{"compound": "low-cristobalite SiO2(101) with 4.9 Si–CH3 per square nanometre", "system": "etch step (*O)3Si(CH3) + HCl(g) → (*O)2SiCl(CH3) + *OH (HCl breaking the Si-O back bond), supercell cross-section 1.63 nm²", "method": "HSE06-D3(BJ)//r2SCAN+rVV10 with a CCSD(T) cluster correction", "remark": "not checked against measurements", "adsorption energy before reaction (negative if bound) [eV]": -0.33, "reaction energy (from the separated reactants to the product) [eV]": 0.77}
{"compound": "mono-F-terminated Si(100)-(2×1) (one F bonded to each dimer atom)", "system": "etch step (*Si)2(*SiF)SiF + HF(g) → (*Si)2SiF2 + *SiHF (HF breaking the Si-Si dimer bond), 1.18 nm^2 surface supercell", "method": "rev-vdW-DF2//r2SCAN+rVV10", "remark": "not checked against measurements", "adsorption energy before reaction (negative if bound) [eV]": -0.34}
{"compound": "clean Ge(001)-(2×1) surface", "system": "reaction Si3H8(g) → SiH(SiH3)2* + H* (dissociative adsorption; SiH(SiH3)2 goes to the Sn atom and H to the Ge atom) at the two atoms of one dimer (bare Ge and bare Sn), periodic surface cell, 2.56 nm²", "method": "RPBE//r2SCAN+rVV10", "remark": "not checked against measurements", "adsorption energy before reaction (negative if bound) [eV]": 0.27, "reaction energy (from the separated reactants to the product, at the best site found) [eV]": -0.40}
{"compound": "H-terminated Ge(110) (one H per surface Ge atom)", "system": "etch step (*Ge)(*GeH)2GeH + NF2(g) → (*Ge)(*GeH)2Ge• + NHF2(g) (NF2• taking H), supercell cross-section 1.36 nm²", "method": "r2SCAN+rVV10", "remark": "not checked against measurements", "adsorption energy before reaction (negative if bound) [eV]": -0.13, "reaction energy (from the separated reactants to the separated products) [eV]": -0.08, "reaction energy (from the separated reactants to the adsorbed products, before desorption) [eV]": -0.33, "desorption energy of the gaseous product [eV]": 0.25}
{"compound": "diamond (110) face with all other surface sites capped by H atoms", "system": "reaction H(g) + SiH2Cl* → SiH2* + HCl(g) (abstraction by a radical) at a surface C atom, H on an adjacent C, 1.07 nm² surface cell", "method": "r2SCAN+rVV10", "remark": "not checked against measurements", "adsorption energy before reaction (negative if bound) [eV]": -0.11, "reaction energy (from the separated reactants to the separated products) [eV]": -0.06, "reaction energy (from the separated reactants to the adsorbed products, before desorption) [eV]": -0.22, "desorption energy of the gaseous product [eV]": 0.17}
{"compound": "monoclinic HfO2(-111), hydroxylated with 2.3 nm⁻² terminal OH, 2.3 nm⁻² bridging OH and 2.3 nm⁻² H2O", "system": "reaction O-H* + SiH2(NEt2)2 → O-SiH2(NEt2)* + HNEt2 (first ligand exchange), periodic surface cell, 1.31 nm²", "method": "ωB97M-V//r2SCAN+rVV10", "remark": "not checked against measurements", "adsorption energy before reaction (negative if bound) [eV]": -1.14, "reaction energy (from the separated reactants to the separated products, at the best site found) [eV]": -1.35}
{"compound": "ScF3(100) at its fivefold site", "system": "ligand transfer F* + SiCl3(CH3) → Cl* + SiFCl2(CH3), which hands Cl to a top Sc atom (originally bonded to 5 F), 1.62 nm^2 surface supercell", "method": "HSE06-D3(BJ)//r2SCAN+rVV10", "remark": "not checked against measurements", "adsorption energy before reaction (negative if bound) [eV]": -0.83, "reaction energy (from the separated reactants to the separated products) [eV]": -0.38, "reaction energy (from the separated reactants to the adsorbed products, before desorption) [eV]": -0.90, "desorption energy of the gaseous product [eV]": 0.53}
{"compound": "clean GaSb(110)", "system": "reaction CBr4(g) → CBr3* + Br* (dissociative adsorption; CBr3 goes to the Sb atom and Br to the Ga atom) at two bonded surface atoms (bare Ga and bare Sb), 1.58 nm² cell", "method": "RPBE//r2SCAN+rVV10", "remark": "not checked against measurements", "adsorption energy before reaction (negative if bound) [eV]": 0.18, "reaction energy (from the separated reactants to the product) [eV]": -1.02}
{"compound": "(2×1)-reconstructed Si0.5Ge0.5(100) surface with each dimer atom terminated by one hydrogen atom", "system": "etch step (*Ge)2(*SiH)Ge• + C2F6(g) → (*Ge)2(*SiH)GeF + CF3(CF2)(g) (the dangling bond taking F from C2F6), supercell cross-section 1.22 nm²", "method": "RPBE//r2SCAN+rVV10", "remark": "not checked against measurements; one random arrangement of the alloy", "adsorption energy before reaction (negative if bound) [eV]": 0.13, "reaction energy (from the separated reactants to the separated products) [eV]": 0.40, "reaction energy (from the separated reactants to the adsorbed products, before desorption) [eV]": 0.54, "desorption energy of the gaseous product [eV]": -0.14}
{"compound": "hydroxylated monoclinic ZrO2(-111) surface bearing 2.3 terminal OH, 2.3 bridging OH and 2.3 H2O per nm²", "system": "reaction O-H* + TiCl4 → O-TiCl3* + HCl (first ligand exchange), slab area 1.33 nm² per cell", "method": "r2SCAN+rVV10", "remark": "not checked against measurements; includes a rearrangement of the surface; other bonds change too", "adsorption energy before reaction (negative if bound) [eV]": -2.24}
{"compound": "pristine Al(111) surface", "system": "reaction Pt(MeCp)Me3 → Pt(MeCp)Me2* + Me* (dissociative adsorption), periodic surface cell, 1.10 nm²", "method": "r2SCAN+rVV10", "remark": "not checked against measurements", "adsorption energy before reaction (negative if bound) [eV]": -0.95, "reaction energy (from the separated reactants to the product, at the best site found) [eV]": -1.31}
{"compound": "amorphous Si2N2O with 1.7 NH2, 3.4 OH and 3.4 NH per nm²", "system": "etch step (*N)(*O)2SiF + HCl(g) → (*O)2SiClF···*NH (HCl adding across the Si-N back bond), at the Si that starts bonded to F at 1.59, O at 1.62, O at 1.62 and N at 1.70 Å, 1.18 nm² cell", "method": "r2SCAN+rVV10", "remark": "not checked against measurements; a proton is already shared or passed in the adsorbed state; one patch of a glass that a learned potential made; one site of one small amorphous model; the surface is metastable, as it has a lower form", "adsorption energy before reaction (negative if bound) [eV]": -0.72}
{"compound": "β-Si3N4(10-10) (NH2: 4.5 nm⁻², NH: 4.5 nm⁻²)", "system": "etch step (*N)2SiF2 + HF(g) → (*N)SiF3 + *NH (HF breaking the Si-N back bond, with a neighbouring group of the surface as the proton's relay; once the site has reacted with 1 HF), supercell cross-section 1.32 nm²", "method": "RPBE//r2SCAN+rVV10", "remark": "not checked against measurements", "adsorption energy before reaction (negative if bound) [eV]": -0.56, "reaction energy (from the separated reactants to the product) [eV]": -0.66}
{"compound": "(0001) surface of fluorinated α-Al2O3, 15.3 F atoms/nm²", "system": "ligand transfer F* + Al(CH3)3 → CH3* + AlF(CH3)2, which hands CH3 to a top Al atom (originally bonded to 3 O and 3 F; already with 2 CH3 in place of as many F), 1.37 nm^2 surface supercell", "method": "rev-vdW-DF2//r2SCAN+rVV10", "remark": "not checked against measurements", "adsorption energy before reaction (negative if bound) [eV]": -0.42}
{"compound": "clean GaAs(110)", "system": "etch step *AsH + HCl(g) → Cl (on 1 Ga) + *AsH-H (HCl splitting its H-Cl bond; once the site has reacted with 1 HCl), supercell cross-section 1.35 nm²", "method": "HSE06-D3(BJ)//r2SCAN+rVV10", "remark": "not checked against measurements", "adsorption energy before reaction (negative if bound) [eV]": -0.75, "reaction energy (from the separated reactants to the product) [eV]": -0.45}
{"compound": "(0001) facet of LaF3", "system": "ligand transfer F* + Al(CH3)3 → CH3* + AlF(CH3)2, which hands CH3 to a top La atom (originally bonded to 9 F; already with 1 CH3 in place of as many F), 1.33 nm^2 surface supercell", "method": "HSE06-D3(BJ)//r2SCAN+rVV10", "remark": "not checked against measurements", "adsorption energy before reaction (negative if bound) [eV]": -1.57, "reaction energy (from the separated reactants to the adsorbed products, before desorption) [eV]": -0.30}
{"compound": "clean InP(001)-2×4 with mixed dimers", "system": "reaction SbH3(g) → SbH2* + H* (dissociative adsorption; SbH2 goes to the In atom and H to the P atom) at the two atoms of one dimer (bare In and bare P), 2.77 nm² cell", "method": "HSE06-D3(BJ)//r2SCAN+rVV10", "remark": "not checked against measurements", "adsorption energy before reaction (negative if bound) [eV]": -0.72, "reaction energy (from the separated reactants to the product) [eV]": -1.40}
{"compound": "hydroxylated rutile SnO2(110) with terminal OH at 4.7 nm⁻² and bridging OH at 4.7 nm⁻²", "system": "reaction O-H* + Sn(OtBu)4 → O-Sn(OtBu)3* + tBuOH (first ligand exchange), periodic surface cell, 1.29 nm²", "method": "r2SCAN+rVV10", "remark": "not checked against measurements; crowded by its periodic images; sensitive to the slab's thickness", "adsorption energy before reaction (negative if bound) [eV]": -1.21}
{"compound": "pristine Cu(111) surface", "system": "reaction AlCl3 → AlCl2* + Cl* (dissociative adsorption), periodic surface cell, 0.88 nm²", "method": "rev-vdW-DF2//r2SCAN+rVV10", "remark": "not checked against measurements", "adsorption energy before reaction (negative if bound) [eV]": -1.23, "reaction energy (from the separated reactants to the product) [eV]": -1.10}